Simulation summary

Crystal, Space group, Theory, Remark, ΔE_mix vs. R3m Sr2IrPt and R3m Sr2IrCo [meV per atom]
monoclinic Sr-Ir-Co-Pt compound Sr4Ir2CoPt, Pm, TM, doubtful: it includes the strain energy of another functional's geometry, -0.241